Relaxed structures from a DFT study of Rh on Al's site in YAl3N4 (Cm)

They can include metastable forms and reference structures, such as a clean host or a free molecule. Learned potentials proposed many of the starting structures, and made any amorphous part.

A periodic cell (Al26N36RhY9, charge +1, net moment 1 μB), relaxed in HSE06 with forces of up to 0.18 eV/Å left:
72
Lattice="0 -9.8123 0 9.1326 0 5.0285 -8.6343 -4.9061 5.0669" pbc="T T T"
N 0.148 -8.194 1.327
N 0.143 -4.91 1.334
N 0.146 -1.624 1.325
Al 1.86 -8.183 2.067
Al 1.858 -4.907 2.062
Al 1.858 -1.633 2.066
Al -1.335 -8.183 2.447
Al -1.345 -4.912 2.431
Al -1.334 -1.639 2.449
Al 4.564 -9.814 2.546
N -1.227 -9.817 3.434
N -1.236 -6.544 3.442
N 4.718 -4.908 3.408
N -1.239 -3.282 3.443
N 4.665 -8.145 3.452
N 4.661 -1.669 3.454
N 1.281 -8.182 3.928
N 1.307 -4.908 3.928
N 1.276 -1.633 3.925
N -4.625 -9.814 3.969
N 7.066 -9.813 4.011
N -4.621 -6.53 3.981
N -4.623 -3.285 3.98
Al 0.391 -9.814 4.435
Al 0.411 -6.541 4.392
Al 6.326 -4.907 4.445
Al 0.409 -3.277 4.39
Al -5.51 -11.447 4.485
Al -5.509 -8.18 4.485
Al 6.267 -8.132 4.486
Al -5.534 -4.908 4.494
Al 6.264 -1.682 4.487
Y -2.705 -9.81 5.049
Y 9.062 -9.811 5.01
Y 3.232 -4.912 5.029
Y -8.62 -11.459 5.064
Y 3.171 -11.459 5.06
Y -8.621 -8.176 5.065
Y 3.177 -8.176 5.06
Y -2.699 -6.509 5.072
Y -2.703 -3.3 5.072
N -2.562 -11.471 6.377
N 3.363 -9.818 6.378
N -2.564 -8.15 6.378
N 0.19 -6.584 6.448
N 3.383 -6.533 6.384
N 3.383 -3.291 6.383
N 0.193 -3.23 6.446
N -5.818 -11.447 6.507
N 0.105 -9.812 6.508
N -5.818 -8.179 6.507
N 6.027 -8.171 6.506
N -5.777 -4.909 6.53
N -2.52 -4.905 6.546
N 6.037 -4.908 6.487
N 6.03 -1.646 6.507
Al -0.868 -11.424 7.141
Al 5.067 -9.816 7.125
Al -0.87 -8.2 7.142
Al 5.08 -6.537 7.128
Al 5.079 -3.28 7.128
Rh -0.737 -4.906 7.172
Al -4.058 -11.445 7.494
Al 1.896 -9.816 7.501
Al -4.059 -8.183 7.495
Al 1.941 -6.555 7.515
Al 1.942 -3.266 7.516
N 2.009 -11.45 8.484
N 2.009 -8.183 8.484
N 1.954 -4.911 8.484
N -1.417 -11.453 9.002
N -1.418 -8.171 9.004

A periodic cell (Al26N36RhY9, net moment 2 μB), relaxed in HSE06:
72
Lattice="0 -9.8123 0 9.1326 0 5.0285 -8.6343 -4.9061 5.0669" pbc="T T T"
N 0.147 -8.186 1.319
N 0.146 -4.909 1.339
N 0.147 -1.632 1.319
Al 1.862 -8.187 2.059
Al 1.855 -4.907 2.078
Al 1.862 -1.627 2.057
Al -1.329 -8.177 2.45
Al -1.333 -4.911 2.449
Al -1.329 -1.643 2.45
N -1.218 -9.816 3.43
N -1.222 -6.545 3.446
N 4.709 -4.908 3.426
N -1.223 -3.277 3.445
N 4.667 -8.147 3.457
N 4.667 -1.666 3.457
N 1.295 -8.193 3.904
N 1.303 -4.906 3.945
N 1.293 -1.619 3.903
N -4.621 -9.812 3.973
N -4.619 -6.526 3.99
N -4.62 -3.286 3.988
N 7.06 -9.813 4.078
Al 0.402 -9.812 4.434
Al 0.416 -6.564 4.428
Al 6.329 -4.906 4.446
Al 0.414 -3.25 4.426
Al -5.508 -11.448 4.488
Al -5.509 -8.176 4.489
Al 6.274 -8.139 4.492
Al -5.541 -4.907 4.472
Al 6.274 -1.674 4.491
Y -2.697 -9.81 5.048
Y 9.066 -9.815 5.009
Y 3.224 -4.91 5.048
Y 3.171 -11.458 5.056
Y 3.175 -8.172 5.057
Y -2.681 -6.508 5.092
Y -2.683 -3.299 5.091
N 0.213 -12.909 6.407
N -2.57 -11.453 6.387
N 3.362 -9.816 6.379
N -2.57 -8.166 6.388
N 0.213 -6.715 6.409
N 3.386 -6.538 6.392
N 3.386 -3.281 6.39
N -5.816 -11.446 6.513
N 0.11 -9.812 6.504
N -5.816 -8.18 6.514
N 6.025 -8.165 6.525
N -5.786 -4.907 6.508
N -2.516 -4.902 6.521
N 6.04 -4.908 6.497
N 6.027 -1.65 6.525
Al -0.85 -11.423 7.119
Al 5.066 -9.814 7.129
Al -0.85 -8.199 7.12
Al 5.08 -6.537 7.142
Al 5.08 -3.278 7.141
Rh -0.693 -4.9 7.242
Al -4.055 -11.443 7.505
Al 1.888 -9.815 7.5
Al -4.055 -8.184 7.506
Al 1.891 -6.58 7.471
Al 1.893 -3.237 7.471
Al -4.04 -4.907 7.593
N 1.913 -4.908 8.431
N 2.016 -11.445 8.492
N 2.015 -8.185 8.491
N -1.418 -11.45 9.003
N -1.419 -8.174 9.003
Y 0.511 -11.447 10.087
Y 0.51 -8.183 10.087

A periodic cell (Al26N36RhY9, charge -1, net moment 3 μB), relaxed in HSE06:
72
Lattice="0 -9.8123 0 9.1326 0 5.0285 -8.6343 -4.9061 5.0669" pbc="T T T"
N 0.122 -8.205 1.289
N 0.156 -4.907 1.327
N 0.121 -1.61 1.289
Al 1.826 -8.199 2.048
Al 1.826 -1.613 2.048
Al 1.858 -4.906 2.077
Al -1.337 -8.183 2.435
Al -1.322 -4.91 2.441
Al -1.337 -1.634 2.436
Al 4.514 -0.002 2.49
N -1.232 -9.815 3.438
N -1.199 -6.542 3.419
N 4.702 -4.909 3.425
N -1.2 -3.276 3.419
N 4.644 -8.153 3.471
N 4.642 -1.664 3.472
N 1.278 -8.198 3.892
N 1.311 -4.905 3.944
N 1.276 -1.612 3.89
N -4.625 -9.812 3.982
N -4.61 -6.545 3.987
N -4.61 -3.267 3.987
N 7.045 -9.812 4.109
Al 0.387 -9.812 4.431
Al 0.416 -6.565 4.434
Al 6.322 -4.906 4.445
Al 0.415 -3.247 4.433
Al -5.507 -11.451 4.492
Al -5.508 -8.174 4.492
Al 6.263 -8.165 4.493
Al -5.501 -4.907 4.505
Al 6.263 -1.647 4.493
Y 3.148 -11.459 5.062
Y -2.705 -9.815 5.066
Y 3.151 -8.171 5.062
Y -2.673 -6.535 5.069
Y 3.23 -4.909 5.05
Y -2.672 -3.281 5.069
N 0.25 -12.886 6.407
N -2.57 -11.452 6.409
N 3.357 -9.815 6.385
N -2.57 -8.177 6.409
N 0.248 -6.739 6.408
N 3.392 -6.539 6.388
N -2.757 -4.908 6.384
N 3.393 -3.279 6.387
N -5.827 -11.451 6.514
N 0.109 -9.813 6.51
N -5.826 -8.174 6.514
N 6.014 -8.164 6.541
N -5.852 -4.906 6.527
N 6.042 -4.907 6.5
N 6.015 -1.65 6.54
Al -0.842 -11.433 7.123
Al 5.062 -9.814 7.134
Al -0.842 -8.191 7.123
Al 5.079 -6.543 7.146
Rh -0.767 -4.904 7.103
Al 5.079 -3.272 7.146
Al -4.06 -11.457 7.514
Al 1.886 -9.816 7.508
Al -4.06 -8.172 7.514
Al 1.903 -6.56 7.483
Al 1.904 -3.258 7.484
N 2.018 -11.447 8.498
N 2.017 -8.184 8.497
N 2.03 -4.91 8.464
N -1.428 -11.453 9.01
N -1.429 -8.17 9.01
Y 0.43 -4.908 9.99
Y 0.502 -11.451 10.084
Y 0.502 -8.176 10.083

A periodic cell (Al26N36RhY9, charge -2, net moment 2 μB), relaxed in HSE06 with forces of up to 0.10 eV/Å left:
72
Lattice="0 -9.8123 0 9.1326 0 5.0285 -8.6343 -4.9061 5.0669" pbc="T T T"
N 0.113 -8.218 1.261
N 0.177 -4.906 1.312
N 0.113 -1.596 1.262
Al 1.814 -8.209 2.035
Al 1.815 -1.602 2.034
Al 1.877 -4.905 2.066
Al -1.33 -8.181 2.431
Al -1.303 -4.909 2.43
Al -1.33 -1.635 2.432
Al 4.465 -9.815 2.542
N -1.234 -9.814 3.44
N -1.175 -6.537 3.396
N 4.717 -4.908 3.418
N -1.177 -3.279 3.397
N 4.605 -8.132 3.515
N 4.605 -1.685 3.516
N 1.267 -8.204 3.86
N 1.352 -4.904 3.924
N 1.267 -1.606 3.86
N -4.615 -9.812 3.989
N -4.567 -6.542 4.015
N -4.564 -3.27 4.017
N 6.968 -9.811 4.176
Al 0.389 -9.811 4.415
Al 0.429 -6.548 4.434
Al 6.337 -4.906 4.438
Al 0.428 -3.262 4.434
Al -5.481 -11.462 4.498
Al -5.483 -8.163 4.498
Al 6.241 -8.165 4.517
Al -5.469 -4.906 4.534
Al 6.241 -1.646 4.517
Y 3.098 -11.473 5.093
Y -2.696 -9.817 5.077
Y 3.099 -8.155 5.093
Y -2.604 -6.507 5.107
Y 3.26 -4.908 5.056
Y -2.598 -3.311 5.111
N 0.321 -12.841 6.357
N -2.556 -11.456 6.422
N 3.37 -9.814 6.389
N -2.556 -8.174 6.42
N 0.325 -6.787 6.356
N 3.423 -6.525 6.408
N -2.866 -4.911 6.416
N 3.424 -3.292 6.409
N -5.819 -11.456 6.509
N 0.125 -9.813 6.519
N -5.818 -8.167 6.509
N -5.868 -4.905 6.541
N 6.061 -4.907 6.499
N 6.016 -8.154 6.571
N 6.019 -1.659 6.569
Al -0.811 -11.456 7.116
Al 5.077 -9.813 7.139
Al -0.811 -8.169 7.115
Rh -0.834 -4.913 7.056
Al 5.102 -6.538 7.173
Al 5.103 -3.275 7.174
Al -4.056 -11.467 7.521
Al 1.901 -9.816 7.519
Al -4.054 -8.162 7.521
Al 1.909 -6.545 7.477
Al 1.908 -3.274 7.476
N 2.042 -11.455 8.498
N 2.041 -8.177 8.498
N 2.057 -4.909 8.481
N -1.42 -11.459 9.014
N -1.422 -8.164 9.013
Y 0.384 -4.907 9.937
Y 0.515 -11.452 10.074
Y 0.514 -8.172 10.073

A periodic cell (Al26N36RhY9, charge -3, net moment 1 μB), relaxed in HSE06 with forces of up to 0.12 eV/Å left:
72
Lattice="0 -9.8123 0 9.1326 0 5.0285 -8.6343 -4.9061 5.0669" pbc="T T T"
N 0.112 -8.19 1.236
N 0.108 -1.569 1.242
N 0.153 -4.851 1.281
Al 1.821 -8.203 1.997
Al 1.854 -4.869 2.039
Al 1.815 -1.582 2.005
Al -1.331 -8.163 2.406
Al -1.312 -4.875 2.422
Al -1.335 -1.61 2.413
Al 4.504 -0.022 2.523
N -1.227 -9.784 3.423
N -1.189 -6.512 3.378
N -1.187 -3.246 3.411
N 4.581 -8.154 3.503
N 4.648 -4.948 3.455
N 4.59 -1.704 3.497
N 1.276 -11.373 3.828
N 1.276 -8.19 3.806
N 1.324 -4.858 3.883
N -4.525 -13.062 4.036
N -4.614 -9.804 3.978
N -4.566 -6.535 4.027
N 7.119 -3.365 4.005
N 6.939 -9.8 4.199
Al 0.387 -9.774 4.407
Al 0.44 -6.535 4.354
Al 0.434 -3.197 4.423
Al -5.481 -11.453 4.488
Al -5.486 -8.16 4.499
Al 6.22 -8.163 4.511
Al 6.278 -4.959 4.482
Al -5.455 -4.886 4.52
Al 6.256 -1.673 4.45
Y 3.095 -11.453 5.084
Y -2.693 -9.868 5.057
Y 3.069 -8.12 5.096
Y -2.603 -6.566 5.117
Y 3.189 -4.894 5.089
Y -2.566 -3.358 5.161
N 0.413 -6.828 6.218
N 0.353 -12.738 6.322
N -2.573 -11.483 6.442
N 3.355 -9.79 6.377
N -2.624 -8.257 6.407
N 3.425 -6.51 6.428
N 3.432 -3.259 6.41
N -5.834 -11.438 6.489
N 0.092 -9.765 6.54
N -5.827 -8.158 6.501
N -2.75 -4.977 6.46
N -5.843 -4.893 6.511
N 6.045 -4.911 6.534
N 6.008 -8.146 6.569
N 6.014 -1.646 6.574
Al -0.807 -11.43 7.109
Al 5.068 -9.805 7.125
Al -0.882 -8.087 7.158
Al 5.096 -6.53 7.189
Al 5.109 -3.258 7.181
Rh -0.846 -5.584 7.359
Al -4.086 -11.476 7.525
Al 1.877 -9.794 7.507
Al -4.085 -8.201 7.531
Al 1.88 -6.521 7.492
Al 1.883 -3.237 7.451
N 2.041 -11.431 8.497
N 2.05 -8.172 8.498
N 2.105 -4.857 8.471
N -1.443 -11.477 9.021
Y 0.387 -4.894 9.883
Y 0.458 -8.12 10.009
Y 0.503 -11.418 10.062

A periodic cell (Al26N36RhY9, charge -4), relaxed in HSE06 with forces of up to 0.15 eV/Å left:
72
Lattice="0 -9.8123 0 9.1326 0 5.0285 -8.6343 -4.9061 5.0669" pbc="T T T"
N 0.07 -8.239 1.211
N 0.151 -4.907 1.227
N 0.069 -1.575 1.213
N 2.673 -9.81 1.618
Al 1.754 -8.225 2.019
Al 1.859 -4.905 1.985
Al 1.754 -1.585 2.02
Al -1.359 -8.195 2.386
Al -1.319 -4.91 2.376
Al -1.361 -1.624 2.387
Al 4.404 -9.812 2.548
N -1.2 -6.54 3.324
N -1.203 -3.28 3.327
N -1.255 -9.816 3.44
N 4.599 -8.137 3.509
N 4.614 -4.904 3.483
N 4.598 -1.674 3.509
N 1.24 -8.2 3.843
N 1.327 -4.904 3.787
N 1.242 -1.612 3.845
N -4.656 -9.812 3.95
N -4.407 -12.973 4.023
N -4.402 -6.654 4.025
N 7.167 -6.531 3.958
N 7.169 -3.276 3.957
N 6.939 -9.81 4.204
Al 0.365 -9.812 4.414
Al 0.408 -6.544 4.362
Al 0.403 -3.269 4.366
Al -5.453 -11.483 4.473
Al 6.231 -8.184 4.521
Al -5.453 -8.14 4.473
Al 6.264 -4.904 4.478
Al 6.231 -1.624 4.519
Al -5.092 -4.908 4.812
Y -2.764 -9.809 5.046
Y 3.076 -11.495 5.087
Y 3.075 -8.133 5.086
Y 3.103 -4.911 5.13
Y -2.419 -6.504 5.21
Y -2.425 -3.302 5.21
N -3.438 -4.906 6.034
N 0.13 -12.71 6.241
N 0.144 -6.916 6.237
N 3.345 -9.814 6.35
N 3.462 -6.543 6.426
N 3.459 -3.275 6.425
N -5.849 -11.465 6.482
N -2.626 -11.395 6.454
N -5.849 -8.157 6.482
N -2.622 -8.222 6.456
N 6.059 -4.907 6.497
N 6.002 -1.646 6.55
N 0.108 -9.812 6.552
N 6.001 -8.168 6.552
Rh 0.2 -4.907 6.731
Al -0.871 -11.394 7.133
Al 5.056 -9.813 7.107
Al -0.866 -8.226 7.132
Al 5.139 -6.554 7.208
Al 5.138 -3.261 7.207
Al -4.118 -11.451 7.538
Al 1.905 -9.816 7.519
Al -4.116 -8.172 7.537
Al 2.014 -6.417 7.576
Al 2.017 -3.404 7.58
N 2.059 -11.477 8.478
N 2.058 -8.155 8.477
N 2.395 -4.914 8.744
Y 0.412 -4.906 9.805
Y 0.5 -11.476 10.021
Y 0.501 -8.152 10.022

A periodic cell (Al26N36RhY9), relaxed in HSE06 with forces of up to 0.18 eV/Å left:
72
Lattice="0 -9.8123 0 9.1326 0 5.0285 -8.6343 -4.9061 5.0669" pbc="T T T"
N 0.138 -8.205 1.301
N 0.154 -4.907 1.323
N 0.136 -1.61 1.302
Al 1.85 -8.194 2.055
Al 1.868 -4.906 2.054
Al 1.849 -1.618 2.054
Al -1.328 -8.177 2.447
Al -1.33 -4.91 2.429
Al -1.329 -1.642 2.449
Al 4.53 -9.814 2.578
N -1.232 -9.816 3.436
N -1.214 -6.537 3.436
N 4.729 -4.907 3.4
N -1.217 -3.285 3.437
N 4.626 -8.123 3.481
N 4.623 -1.691 3.484
N 1.276 -8.19 3.898
N 1.338 -4.905 3.912
N 1.272 -1.623 3.896
N -4.619 -9.811 3.975
N -4.592 -6.526 4.004
N -4.593 -3.286 4.003
N 6.97 -9.811 4.07
Al 0.392 -9.812 4.421
Al 0.43 -6.536 4.407
Al 6.344 -4.906 4.429
Al 0.427 -3.279 4.407
Al -5.498 -11.454 4.483
Al -5.499 -8.169 4.484
Al 6.242 -8.135 4.502
Al -5.524 -4.908 4.509
Al 6.241 -1.675 4.502
Y 9.009 -9.812 4.965
Y 3.253 -4.912 5.032
Y -8.612 -11.454 5.054
Y 3.134 -11.471 5.081
Y -2.699 -9.813 5.062
Y -8.612 -8.173 5.053
Y 3.141 -8.159 5.081
Y -2.657 -6.479 5.097
Y -2.659 -3.329 5.099
N -2.554 -11.478 6.386
N 3.372 -9.816 6.38
N -2.555 -8.144 6.384
N 0.241 -6.61 6.386
N 3.405 -6.52 6.402
N 3.406 -3.301 6.4
N 0.243 -3.202 6.387
N -5.817 -11.451 6.497
N 0.119 -9.812 6.502
N -5.817 -8.173 6.497
N 6.029 -8.16 6.535
N -5.791 -4.907 6.538
N 6.055 -4.907 6.484
N 6.031 -1.654 6.536
N -2.597 -4.906 6.593
Al -0.835 -11.454 7.123
Al 5.076 -9.814 7.128
Al -0.836 -8.168 7.122
Al 5.096 -6.531 7.149
Al 5.096 -3.283 7.149
Rh -0.785 -4.905 7.204
Al -4.059 -11.45 7.498
Al 1.903 -9.816 7.505
Al -4.059 -8.177 7.498
Al 1.921 -6.539 7.49
Al 1.923 -3.28 7.49
N 2.021 -11.458 8.476
N 2.02 -8.174 8.475
N 1.971 -4.91 8.496
N -1.41 -11.463 8.999
N -1.411 -8.159 8.998

A periodic cell (Al26N36RhY9), relaxed in HSE06:
72
Lattice="0 -9.8123 0 9.1326 0 5.0285 -8.6343 -4.9061 5.0669" pbc="T T T"
N 0.142 -8.195 1.313
N 0.151 -4.908 1.329
N 0.141 -1.621 1.313
Al 1.857 -8.19 2.057
Al 1.862 -4.906 2.065
Al 1.856 -1.623 2.056
Al -1.331 -4.91 2.437
Al 4.56 -9.813 2.547
Al -1.33 -8.177 2.451
Al -1.33 -1.643 2.452
N -1.224 -9.816 3.435
N -1.218 -6.54 3.439
N 4.721 -4.908 3.416
N -1.22 -3.282 3.44
N 4.648 -8.135 3.467
N 4.646 -1.679 3.468
N 1.286 -8.194 3.9
N 1.322 -4.906 3.927
N 1.283 -1.619 3.899
N -4.619 -9.812 3.973
N -4.607 -6.524 3.996
N -4.608 -3.288 3.995
N 7.012 -9.812 4.08
Al 0.396 -9.812 4.431
Al 0.423 -6.551 4.414
Al 6.339 -4.906 4.439
Al 0.421 -3.263 4.413
Al -5.501 -11.451 4.486
Al -5.502 -8.173 4.487
Al 6.255 -8.132 4.497
Al -5.54 -4.907 4.487
Al 6.255 -1.68 4.498
Y 9.037 -9.813 4.994
Y 3.239 -4.91 5.039
Y -8.617 -11.452 5.057
Y 3.154 -11.466 5.066
Y -2.699 -9.811 5.054
Y -8.618 -8.176 5.057
Y 3.159 -8.165 5.067
Y -2.669 -6.5 5.096
Y -2.671 -3.31 5.096
N -2.559 -11.463 6.389
N 3.365 -9.816 6.38
N -2.56 -8.158 6.389
N 0.231 -6.666 6.391
N 3.396 -6.528 6.395
N 3.397 -3.291 6.394
N 0.231 -3.146 6.391
N -5.816 -11.449 6.504
N 0.11 -9.812 6.507
N -5.816 -8.177 6.504
N 6.027 -8.162 6.53
N -5.791 -4.907 6.52
N 6.048 -4.908 6.491
N 6.028 -1.651 6.53
N -2.56 -4.905 6.551
Al -0.839 -11.444 7.118
Al 5.068 -9.814 7.128
Al -0.84 -8.179 7.118
Al 5.088 -6.533 7.146
Al 5.088 -3.281 7.145
Rh -0.737 -4.903 7.25
Al -4.055 -11.445 7.5
Al 1.894 -9.815 7.504
Al -4.055 -8.182 7.501
Al 1.908 -6.563 7.48
Al 1.909 -3.254 7.48
N 2.019 -11.45 8.487
N 2.019 -8.181 8.486
N 1.939 -4.909 8.462
N -1.413 -11.455 8.997
N -1.414 -8.168 8.997

A periodic cell (Al26N36RhY9, charge -2), relaxed in HSE06 with forces of up to 0.12 eV/Å left:
72
Lattice="0 -9.8123 0 9.1326 0 5.0285 -8.6343 -4.9061 5.0669" pbc="T T T"
N 0.108 -1.569 1.24
N 0.121 -8.193 1.251
N 0.153 -4.871 1.309
Al 1.832 -8.193 2.013
Al 1.821 -1.58 2.008
Al 1.858 -4.878 2.054
Al -1.326 -8.163 2.425
Al -1.315 -4.883 2.441
Al -1.331 -1.617 2.425
Al 4.504 -9.834 2.553
N -1.227 -9.79 3.422
N -1.198 -6.521 3.415
N 4.678 -4.93 3.437
N -1.199 -3.248 3.426
N 4.589 -8.139 3.489
N 4.58 -1.708 3.506
N 1.271 -8.177 3.831
N 1.273 -1.562 3.823
N 1.329 -4.864 3.903
N -4.613 -9.809 3.974
N -4.595 -6.527 4.008
N -4.542 -3.271 4.037
N 7.163 -3.317 3.98
N 6.925 -9.802 4.115
Al 0.388 -9.779 4.408
Al 0.438 -6.528 4.39
Al 0.433 -3.2 4.427
Al -5.486 -11.456 4.489
Al -5.49 -8.171 4.495
Al 6.223 -8.144 4.489
Al -5.501 -4.889 4.505
Al 6.307 -4.934 4.46
Al 6.234 -1.673 4.468
Y 3.077 -11.475 5.098
Y -2.692 -9.862 5.052
Y 3.091 -8.144 5.078
Y -2.652 -6.551 5.109
Y 3.216 -4.897 5.071
Y -2.584 -3.371 5.166
N 0.36 -12.728 6.317
N 0.373 -6.786 6.293
N -2.564 -11.486 6.422
N 3.355 -9.803 6.376
N -2.615 -8.235 6.395
N 3.437 -6.526 6.403
N 3.428 -3.286 6.424
N -5.828 -11.437 6.495
N 0.096 -9.761 6.521
N -5.832 -8.159 6.495
N -2.692 -4.978 6.538
N -5.826 -4.89 6.508
N 6.058 -4.909 6.52
N 6.023 -8.154 6.551
N 6.021 -1.645 6.558
Al -0.8 -11.427 7.098
Al 5.067 -9.808 7.122
Al -0.877 -8.112 7.138
Al 5.109 -6.531 7.166
Al 5.11 -3.267 7.179
Rh -0.893 -5.493 7.293
Al 1.87 -3.242 7.446
Al -4.075 -11.461 7.513
Al 1.876 -9.805 7.503
Al -4.086 -8.193 7.519
Al 1.947 -6.546 7.49
N 2.037 -11.44 8.5
N 2.042 -8.175 8.494
N 2.022 -4.892 8.468
N -1.43 -11.465 9.007
Y 0.348 -4.877 9.927
Y 0.487 -8.15 10.046
Y 0.506 -11.42 10.068

A periodic cell (Al26N36RhY9, charge -1, net moment 1 μB), relaxed in HSE06 with forces of up to 0.17 eV/Å left:
72
Lattice="0 -9.8123 0 9.1326 0 5.0285 -8.6343 -4.9061 5.0669" pbc="T T T"
N 0.13 -8.185 1.296
N 0.148 -4.897 1.315
N 0.126 -1.616 1.295
Al 1.848 -8.196 2.037
Al 1.845 -1.611 2.036
Al 1.857 -4.9 2.058
Al -1.338 -8.166 2.443
Al -1.329 -4.904 2.435
Al -1.337 -1.645 2.446
Al 4.556 -9.821 2.546
N -1.233 -9.81 3.425
N -1.211 -6.532 3.426
N 4.706 -4.91 3.413
N -1.217 -3.279 3.434
N 4.622 -8.132 3.476
N 4.619 -1.69 3.487
N 1.283 -8.2 3.862
N 1.326 -4.9 3.914
N 1.277 -1.604 3.862
N -4.625 -9.812 3.971
N -4.603 -6.522 4.004
N -4.596 -3.292 4.009
N 6.959 -9.803 4.155
Al 0.392 -9.808 4.412
Al 0.426 -6.556 4.409
Al 6.328 -4.905 4.431
Al 0.421 -3.248 4.419
Al -5.503 -11.459 4.48
Al -5.505 -8.168 4.481
Al 6.239 -8.133 4.503
Al -5.544 -4.908 4.484
Al 6.24 -1.669 4.505
Y 9.004 -9.805 4.974
Y 3.234 -4.908 5.045
Y 3.116 -11.474 5.076
Y -2.702 -9.823 5.053
Y 3.127 -8.158 5.07
Y -2.648 -6.5 5.108
Y -2.643 -3.34 5.125
N 0.269 -12.87 6.337
N 0.263 -6.746 6.326
N -2.569 -11.468 6.394
N 3.361 -9.815 6.374
N -2.572 -8.175 6.392
N 3.396 -6.525 6.401
N 3.396 -3.296 6.408
N -5.823 -11.446 6.495
N 0.11 -9.81 6.498
N -5.822 -8.173 6.495
N -5.809 -4.905 6.507
N 6.045 -4.905 6.492
N 6.013 -8.149 6.55
N -2.587 -4.932 6.559
N 6.017 -1.658 6.551
Al -0.827 -11.456 7.1
Al 5.066 -9.812 7.124
Al -0.832 -8.171 7.098
Al 5.083 -6.529 7.155
Al 5.084 -3.281 7.159
Rh -0.736 -4.962 7.316
Al 1.871 -6.568 7.449
Al 1.861 -3.257 7.447
Al -4.066 -11.451 7.502
Al 1.884 -9.818 7.496
Al -4.065 -8.18 7.505
N 1.914 -4.915 8.442
N 2.019 -11.454 8.481
N 2.018 -8.181 8.477
N -1.425 -11.452 8.999
N -1.429 -8.168 8.997
Y 0.507 -11.444 10.071
Y 0.505 -8.166 10.066

A periodic cell (Al26N36RhY9, charge +2), relaxed in DD-RSH-CAM with forces of up to 0.23 eV/Å left:
72
Lattice="0 -9.8123 0 9.1326 0 5.0285 -8.6343 -4.9061 5.0669" pbc="T T T"
N 0.123 -8.256 1.232
N 0.12 -1.562 1.231
N 0.121 -4.908 1.362
Al 1.833 -8.19 2.013
Al 1.831 -1.622 2.012
Al 1.845 -4.906 2.062
Al -1.332 -8.195 2.419
Al -1.373 -4.91 2.443
Al -1.332 -1.624 2.421
Al 4.418 -9.814 2.692
N -1.24 -9.815 3.404
N 4.726 -4.906 3.381
N 4.597 -8.11 3.455
N -1.29 -6.569 3.461
N -1.292 -3.254 3.464
N 4.594 -1.703 3.458
N 1.257 -8.191 3.847
N 1.253 -1.62 3.844
N -4.601 -9.812 3.947
N 6.752 -9.813 3.894
N 1.313 -4.905 3.928
N -4.525 -6.524 4.04
N -4.528 -3.286 4.038
Al 0.397 -6.561 4.342
Al 0.396 -3.252 4.342
Al 0.377 -9.812 4.372
Al 6.333 -4.905 4.426
Al -5.469 -11.447 4.49
Al -5.469 -8.176 4.49
Al 6.175 -8.044 4.52
Al -5.486 -4.906 4.511
Al 6.174 -1.768 4.522
Y -2.69 -9.812 5.02
Y 3.26 -4.909 5.041
Y 3.086 -11.495 5.085
Y -8.603 -11.44 5.057
Y -8.604 -8.188 5.056
Y 3.094 -8.137 5.085
Y -2.624 -6.408 5.204
Y -2.631 -3.398 5.204
N 3.358 -9.816 6.344
N -2.564 -11.505 6.358
N -2.566 -8.116 6.358
N 0.273 -6.69 6.371
N 3.425 -6.518 6.418
N 3.427 -3.301 6.417
N 0.278 -3.12 6.371
N -5.84 -11.443 6.488
N 0.11 -9.81 6.504
N -5.841 -8.181 6.486
N 6.031 -8.17 6.482
N -5.713 -4.907 6.537
N 6.05 -4.908 6.477
N 6.033 -1.644 6.484
Rh -0.505 -4.902 6.693
Al -0.841 -11.408 7.118
Al 5.059 -9.813 7.099
Al -0.843 -8.212 7.117
Al 5.119 -6.53 7.168
Al 5.12 -3.284 7.167
Al -4.098 -11.431 7.466
Al 1.929 -9.814 7.519
Al -4.099 -8.194 7.466
Al 1.991 -6.552 7.55
N -2.042 -4.91 7.562
Al 1.995 -3.264 7.552
N 2.05 -11.447 8.497
N 2.05 -8.181 8.496
N 2.021 -4.909 8.547
N -1.415 -11.463 8.98
N -1.416 -8.159 8.98
Y 0.276 -4.908 9.905

A periodic cell (Al26N36RhY9, charge +1, net moment 1 μB), relaxed in DD-RSH-CAM with forces of up to 0.23 eV/Å left:
72
Lattice="0 -9.8123 0 9.1326 0 5.0285 -8.6343 -4.9061 5.0669" pbc="T T T"
N 0.146 -8.189 1.323
N 0.141 -4.908 1.334
N 0.146 -1.632 1.325
Al 1.854 -8.182 2.067
Al 1.855 -4.909 2.059
Al 1.854 -1.635 2.067
Al -1.331 -8.18 2.446
Al -1.342 -4.909 2.435
Al -1.331 -1.638 2.447
Al 4.573 -9.813 2.546
N -1.227 -9.815 3.432
N -1.23 -6.543 3.441
N 4.721 -4.907 3.41
N -1.231 -3.277 3.443
N 4.669 -8.147 3.454
N 4.669 -1.665 3.456
N 1.284 -8.186 3.93
N 1.305 -4.908 3.923
N 1.28 -1.631 3.929
N -4.624 -9.814 3.967
N 7.075 -9.813 4.029
N -4.624 -6.532 3.984
N -4.626 -3.285 3.983
Al 0.387 -9.814 4.431
Al 0.414 -6.542 4.385
Al 6.324 -4.908 4.444
Al 0.413 -3.277 4.386
Al -5.512 -11.446 4.482
Al -5.511 -8.182 4.483
Al 6.266 -8.135 4.486
Al -5.532 -4.909 4.493
Al 6.268 -1.68 4.487
Y -2.705 -9.812 5.044
Y 9.071 -9.821 5.018
Y 3.227 -4.911 5.021
Y -8.621 -11.443 5.062
Y -8.622 -8.183 5.059
Y 3.18 -8.167 5.059
Y -2.698 -6.513 5.068
Y -2.701 -3.297 5.068
Y 3.175 -1.656 5.059
N -2.567 -11.469 6.377
N 3.357 -9.818 6.375
N -2.568 -8.154 6.378
N 0.19 -6.588 6.445
N 3.384 -6.529 6.382
N 3.386 -3.294 6.38
N 0.19 -3.229 6.448
N -5.82 -11.451 6.51
N 0.103 -9.813 6.511
N -5.82 -8.179 6.511
N 6.023 -8.169 6.51
N -5.78 -4.909 6.533
N -2.526 -4.906 6.527
N 6.034 -4.91 6.492
N 6.024 -1.647 6.512
Al -0.88 -11.42 7.144
Al 5.058 -9.815 7.123
Al -0.88 -8.205 7.144
Al 5.076 -6.536 7.133
Al 5.077 -3.282 7.133
Rh -0.737 -4.908 7.17
Al -4.055 -11.445 7.498
Al 1.897 -9.815 7.505
Al -4.056 -8.18 7.499
Al 1.948 -6.551 7.514
Al 1.95 -3.266 7.514
N 2.01 -11.451 8.485
N 2.011 -8.179 8.483
N 1.961 -4.908 8.485
N -1.421 -11.454 9.005
N -1.422 -8.173 9.004
